* ZrO2 in the tetragonal P42/nmc structure with Gd replacing 6.25% of the cations, charge-balanced by vacancies on 1.56% of the O sites, lattice-matched to the polar phase's (001) plane under -2% biaxial strain, own minimum-energy orientation, cation disorder from a single Zr30Gd2O63 SQS: r²SCAN+rVV10 mean Bader charge on Gd atoms 2.22 e, mean Bader charge on Zr atoms 2.69 e, mean Bader charge on O atoms -1.35 e
* monoclinic (P21/c) Hf0.5Zr0.5O2 with Gd on 6.25% and Ce on 3.12% of cation sites and compensating vacancies on 1.56% of O sites, cell and ions relaxed to zero stress, single Zr15Hf14Gd2CeO63 SQS cell: r²SCAN+rVV10 mean Bader charge on Gd atoms 2.20 e, mean Bader charge on Hf atoms 2.71 e, mean Bader charge on Zr atoms 2.68 e, mean Bader charge on Ce atoms 2.39 e, mean Bader charge on O atoms -1.35 e
* P21/c ZrO2 with 3.12% of the cations replaced by Gd and 3.12% by Ta, cell and ions relaxed to zero stress, single Zr30GdTaO64 SQS cell: r²SCAN+rVV10 mean Bader charge on Gd atoms 2.20 e, mean Bader charge on Zr atoms 2.68 e, mean Bader charge on Ta atoms 3.03 e, mean Bader charge on O atoms -1.34 e
* antipolar orthorhombic (Pbca) Hf0.5Zr0.5O2 with Gd on 6.25% of the cation sites, Ge on 3.12% of the cation sites and compensating vacancies on 1.56% of the O sites, stress-free, one quasi-random Zr15Hf14Gd2GeO63 cell: r²SCAN+rVV10 mean Bader charge on Gd atoms 2.21 e, mean Bader charge on Hf atoms 2.72 e, mean Bader charge on Zr atoms 2.69 e, mean Bader charge on Ge atoms 2.53 e, mean Bader charge on O atoms -1.35 e
* polar orthorhombic (Pca21) HfO2 with Gd on 12.5% of the cation sites and compensating vacancies on 3.12% of the O sites, (111) film at +2% biaxial strain, one quasi-random Hf28Gd4O62 cell: r²SCAN+rVV10 mean Bader charge on Gd atoms 2.21 e, mean Bader charge on Hf atoms 2.72 e, mean Bader charge on O atoms -1.37 e
* monoclinic (P21/c) HfO2 with Gd on 12.5% and Ce on 6.25% of cation sites and compensating vacancies on 3.12% of O sites, cell and ions relaxed to zero stress, single Hf26Gd4Ce2O62 SQS cell: r²SCAN+rVV10 mean Bader charge on Gd atoms 2.20 e, mean Bader charge on Hf atoms 2.71 e, mean Bader charge on Ce atoms 2.40 e, mean Bader charge on O atoms -1.36 e
* Hf0.5Zr0.5O2:Gd (6.25 cat%) in the monoclinic P21/c phase with compensating V_O on 1.56% of sites, cell and ions relaxed to zero stress, single Hf15Zr15Gd2O63 SQS cell: r²SCAN+rVV10 mean Bader charge on Gd atoms 2.20 e, mean Bader charge on Hf atoms 2.72 e, mean Bader charge on Zr atoms 2.68 e, mean Bader charge on O atoms -1.35 e
* polar Pca2₁ phase of HfO2 with 12.5 cat.% Gd and compensating vacancies on 3.12% of O sites, cell and ions relaxed to zero stress, single Hf28Gd4O62 SQS cell: r²SCAN+rVV10 mean Bader charge on Gd atoms 2.21 e, mean Bader charge on Hf atoms 2.72 e, mean Bader charge on O atoms -1.37 e